Simulation summary

r2SCAN+rVV10 run on single Sn adatom on clean α-Al₂O₃(0001) (remark: this method missed its lab check on metal adatoms) finished: adatom adsorption energy E_ads (gas-phase atom as zero, negative if bound) = -1.919 eV
r2SCAN+rVV10 run on single antimony atom on the (0001) face of titanium (remark: not checked against measurements) finished: adatom adsorption energy E_ads (gas-phase atom as zero, negative if bound) = -4.539 eV
RPBE run on a single Co adatom on Cu(100) with Ir in a quarter of its top layer (remark: the same calculation in r2SCAN+rVV10 missed its lab check on metal adatoms; the adatom is partly embedded, or the surface buckles under it; the added element's arrangement is assumed) finished: adatom adsorption energy E_ads (gas-phase atom as zero, negative if bound) = -3.404 eV
DFT (PBEsol) run on single fluorine atom on the (110) face of rhodium (remark: not checked against measurements) finished: adatom adsorption energy E_ads (gas-phase atom as zero, negative if bound) = -4.234 eV
r2SCAN+rVV10 run on isolated W adatom on Mo(110) with 25% Au in the top layer (remark: this method missed its lab check on metal adatoms; the adatom is metastable, as it's lower once it enters or rearranges the surface; the added element's arrangement is assumed) finished: adatom adsorption energy E_ads (gas-phase atom as zero, negative if bound) = -6.476 eV
rev-vdW-DF2 run on a single Nb adatom on monolayer 1T-HfS2 (remark: the same calculation in r2SCAN+rVV10 missed its lab check on metal adatoms) finished: adatom adsorption energy E_ads (gas-phase atom as zero, negative if bound) = -5.222 eV